Simulation summary

| Crystal | System | Theory | Remark | z(outermost O) − z(outermost cations) in the film (z pointing outward) [Å] |
|---|---|---|---|---|
| a shorted capacitor of polar (Pca21) Hf0.5Zr0.5O2 (111) between Rh(111) electrodes | 6 cation planes thick, ordered alloy, fcc Rh strained to fit the film, abrupt single-domain model, polarization counted from cubic fluorite, with 1/2 F added for each outermost cation at its top interface, polarized toward the top interface, at the interface that the polarization points toward | r2SCAN+rVV10 | not checked against measurements; the film became distorted at an interface; the film reconstructed here | 0.97 |
| short-circuited W(110)/Pca2_1-ZrO2(001)/W(110) heterostructure | 8 cation planes thick, bcc W strained to fit the film, abrupt single-domain model, polarization counted from cubic fluorite, with 1/2 H added for each outermost cation at its top interface, polarized away from the top interface, at the interface that the polarization points away from | r2SCAN+rVV10 | not checked against measurements | 1.42 |
| TiN/o-HfO2/TiN stack in short circuit ((001)-oriented Pca2_1 film, Ti-terminated (111) electrodes) | 8 cation planes thick, rock-salt TiN strained to fit the film, abrupt single-domain model, polarization counted from cubic fluorite, with 1/2 F added for each outermost cation at its top interface, polarized toward the top interface, at the interface that the polarization points toward | r2SCAN+rVV10 | not checked against measurements | 1.42 |